{"compound": "Na4PdPtAs4", "space_group": "C2/m", "method": "GGA-PBE", "volume [Å³/atom]": 23.3}
{"compound": "In2GaPAs2", "space_group": "Imm2", "method": "MACE-MPA-0 (machine-learned potential)", "volume [Å³/atom]": 26.6}
{"compound": "ZrTi₂Ta₂N₅", "space_group": "Immm", "method": "GGA-PBE", "volume [Å³/atom]": 10.6}
{"compound": "Cd₂ZnSSe₂", "space_group": "Cm", "method": "GGA-PBE", "volume [Å³/atom]": 26.3}
{"compound": "SiGeO4", "space_group": "Cmmm", "method": "PET-OMAD-S (machine-learned potential)", "volume [Å³/atom]": 8.6}
{"compound": "Ni₂AsBi", "space_group": "P6̄m2", "method": "GGA-PBEsol", "volume [Å³/atom]": 16.4}
{"compound": "Rh₂Co₄Ni", "space_group": "Imm2", "method": "GGA-PBE", "volume [Å³/atom]": 12.0}
{"compound": "Bi₄Sb₄Te₁₁Se", "space_group": "Pm", "method": "PBE+D3(BJ)", "volume [Å³/atom]": 32.1}